First-principles data

We ran r2SCAN on C on Ge's site next to N on Ge's site in diamond-cubic Ge [Fd-3m] (at the measured lattice, charge -1, C3v symmetry, local vibrational mode: the highest of 3, 2-fold degenerate) (remark: a nearby empty level may soften the modes too much; the cell may be too small) and found that its harmonic isotopic shift Δν relative to ¹²C on ¹³C labeling of the defect's C atom is -24.3 cm⁻¹. When the P-N pair (P$_{N}$–N$_{i}$) in wurtzite GaN [#186] (charge +1, C1 symmetry, local vibrational mode: the 4th highest of 6 found about its light atoms, mostly of atoms other than the defect's P and N, in a phonon gap) is calculated with r2SCAN (remark: its lab check passed, but had no case like this), the harmonic ¹⁴N → ¹⁵N isotope shift for an N atom 1.78 Å from the defect P atom is -9.0 cm⁻¹. When the C-Cd pair (C$_{P}$–Cd$_{In}$) in zincblende InP (charge -1, C3v symmetry, local vibrational mode: the highest of 2, 2-fold degenerate) is calculated with r2SCAN (remark: a nearby empty level may soften the modes too much; may depend on the cell's size and k-points), the harmonic isotopic shift Δν relative to ¹²C on ¹³C labeling of the defect's C atom is -19.8 cm⁻¹. When the H-H pair (H$_{i}$–H$_{i}$) in 3C-CSi [#216] (3C polytype, charge 0, Cs symmetry, local vibrational mode: the 3rd highest of 5, a bend or wag of H across its bond to Si) is calculated with r2SCAN, the harmonic isotopic wavenumber shift for H → D substitution at both H sites of the defect is -360.3 cm⁻¹ and the ratio of harmonic wavenumbers before and after replacing both H atoms in the defect with deuterium is 1.346.